silicon (Si) [Fd-3m], ordered C-for-Si substitution (1 per 16 Si sites), neutral Si15C supercell, space group F-43m, (111)[11-2] shear, all other stress components relaxed by RPBE (remark: not checked against measurements; earlier instabilities weren't tested) -> ideal shear strength (ISS) taken as the first peak in true stress 7.26 GPa, critical engineering shear strain at the stress peak 28 %, relative change in theoretical shear strength compared with the undoped material -6.9 %
amorphous Al2O3 with 7.2 OH per nm², reaction CoCp(CO)2 → Co(C5H5)(CO)* + CO (CoCp(CO)2 = dicarbonyl(cyclopentadienyl)cobalt), 1.11 nm² cell, gas at 10 Pa by transition-state theory on HSE06-D3(BJ)//r2SCAN+rVV10 (remark: r2SCAN+rVV10 missed its lab check on sticking probabilities; includes a surface proton's move; its electronic state is in doubt; one patch of a glass that a learned potential made; the slab has a lower form; with estimated vibrations) -> log10 of the net rate per site in s⁻¹ at 150 °C, for this reaction in the absence of competing ones -6.1, log10 of the net rate per site in s⁻¹ at 250 °C, for this reaction in the absence of competing ones -5.0, log10 of the net rate per site in s⁻¹ at 350 °C, for this reaction in the absence of competing ones -4.2, log10 of the net rate per site in s⁻¹ at 450 °C, for this reaction in the absence of competing ones -3.6